Calculated properties

α-alumina, zirconium-silicon pair (ZrAl–SiAl), charge -1, spin 1/2, about C1 symmetry | DD-PBE0 on HSE06 geometries (remark: this charge is never the stable one) | net spin on all the Al atoms 0.06 electrons | net spin on all the O atoms 0.29 electrons | net spin on all the Si atoms 0.01 electrons | net spin on all the Zr atoms 0.64 electrons
MgO (space group Fm-3m), Al on Mg's site next to Ti on Mg's site, charge 0, spin 3/2, about C2v symmetry | PBEsol on HSE06 geometries (remark: not a gapped ground state in this method) | net spin on all the Al atoms 0.02 electrons | net spin on all the Mg atoms 0.44 electrons | net spin on all the O atoms 0.59 electrons | net spin on all the Ti atoms 1.95 electrons